DFT results

- rhombohedral LaAlO$_{3}$ (R-3c, #167), vacant oxygen site paired with the hydrogen interstitial: DFT-HSE06 (remark: the atom fills the vacancy) E$_{b}$ (> 0 is attractive) for Va$_{\mathrm{O}}^{×}$ + H$_{\mathrm{i}}^{•}$ → (Va$_{\mathrm{O}}$–H$_{\mathrm{i}}$)$^{•}$ 3.70 eV
- thortveitite-type Sc$_{2}$Si$_{2}$O$_{7}$, cobalt incorporated on the scandium sublattice, at the defect's most favorable μ limit: r2SCAN with HSE06 band edges ΔE$_{f}$(q = +3) with the Fermi energy at the VBM -0.04 eV, ΔE$_{f}$(q = +1) with the Fermi energy at the VBM 0.31 eV
- BaLaAuSe$_{2}$S (Cmcm, #63), recoil-free γ-ray resonance absorption by gold-197: r2SCAN+rVV10 ΔE$_{Q}$(Au) -0.84 mm/s, zz component of the Au electric-field-gradient tensor in its principal axis system -7.49 ×10²¹ V/m², asymmetry parameter η of the Au EFG tensor 0.59
- BiCuO2 (P21/m), Cu on Bi's site, in the growth that favours it most: r2SCAN+rVV10 with HSE06 band edges defect formation energy E^f for a mid-gap Fermi level 0.95 eV
- TiFeCoGa (F-43m, #216), hole-type charge carriers: HSE06 + SOC max. power factor/τ (T = 300 K) 8.0 ×10¹⁰ W/(m K² s), max. power factor/τ (T = 600 K) 22 ×10¹⁰ W/(m K² s), max. power factor/τ (T = 900 K) 39 ×10¹⁰ W/(m K² s)
- TiRh$_{4}$Ir (Cmmm, #65): DFT-r2SCAN zz component of the Ir electric-field-gradient tensor in its principal axis system -10.8 ×10²¹ V/m², asymmetry parameter η of the Ir EFG tensor 0.43
- SrAgGa2Ge (Imm2): DFT-r2SCAN C44 20.8 GPa
- Cs₂IrI₂Br₄ (I4/mmm): r2SCAN+rVV10 Ir NQCC (absolute value) 273 MHz, highest zero-field quadrupole resonance frequency of the Ir nuclei 137 MHz